DFT results

A Nb_{In} center in InP (in the q = +2 charge state) was studied in DFT (r2SCAN) (remark: such values missed their lab check, which had only other elements; one k-point can split like atoms by about 0.3 eV), where its initial-state P 2p core-level binding-energy shift relative to the perfect crystal, averaged over 4 atoms 2.4 Å from the defect center equals 0.65 eV and its initial-state In 3d core-level binding-energy shift relative to the perfect crystal, averaged over 12 atoms 4.2 Å from the defect center equals 0.61 eV.